First-principles data

alpha-quartz SiO2 (P3221), As on Si's site next to C on O's site, net spin 0 μB at charge +1 and 1 μB at charge 0
functional: HSE06 hybrid DFT
remark: it has rearranged away from the named sites; the same atoms are lower as another defect; such values missed their lab check
E_rel (q = +1, from the q = 0 geometry): 1.40 eV
Huang–Rhys factor in charge state +1, starting from the geometry of charge state 0: 33
effective mode energy in charge state +1, one-dimensional +1/0 configuration coordinate: 36 meV
E_rel (q = 0, from the q = +1 geometry): 1.45 eV
Huang–Rhys factor in charge state 0, starting from the geometry of charge state +1: 31
effective mode energy in charge state 0, one-dimensional +1/0 configuration coordinate: 40 meV

monoclinic hafnium dioxide (P2_1/c), tungsten interstitial (W_i), net spin moment: 0 μB for charge 0, 1 μB for charge -1
functional: r2SCAN meta-GGA
remark: the spin is unsure; a lower electronic state was found; such values missed their lab check
E_rel (q = 0, from the q = -1 geometry): 0.95 eV
Huang–Rhys factor in charge state 0, starting from the geometry of charge state -1: 34
effective mode energy in charge state 0, one-dimensional 0/-1 configuration coordinate: 22 meV
effective mode energy in charge state -1, one-dimensional 0/-1 configuration coordinate: 20 meV

sapphire (aluminium oxide), zinc–hydrogen complex (Zn_Al–H_i), net spin moment: 1 μB for charge -1, 0 μB for charge -2
functional: HSE06 hybrid DFT
remark: one charge is never the lowest (negative U); the pair isn't bound at some charges; such values missed their lab check
E_rel (q = -1, from the q = -2 geometry): 1.99 eV
Huang–Rhys factor in charge state -1, starting from the geometry of charge state -2: 39
effective mode energy in charge state -1, one-dimensional -1/-2 configuration coordinate: 45 meV
E_rel (q = -2, from the q = -1 geometry): 2.09 eV
Huang–Rhys factor in charge state -2, starting from the geometry of charge state -1: 37
effective mode energy in charge state -2, one-dimensional -1/-2 configuration coordinate: 50 meV

monoclinic zirconium oxide, carbon substitutional on oxygen (CO), O site with 4 Zr ligands, mean bond length 2.21 Å, net spin moment 1 μB when the charge is -1 and 0 μB when it is -2
functional: DD-r²SCAN
remark: one charge is never the lowest (negative U); such values missed their lab check
E_rel (q = -1, from the q = -2 geometry): 0.95 eV
Huang–Rhys factor in charge state -1, starting from the geometry of charge state -2: 20
effective mode energy in charge state -1, one-dimensional -1/-2 configuration coordinate: 39 meV
E_rel (q = -2, from the q = -1 geometry): 0.96 eV
Huang–Rhys factor in charge state -2, starting from the geometry of charge state -1: 20
effective mode energy in charge state -2, one-dimensional -1/-2 configuration coordinate: 41 meV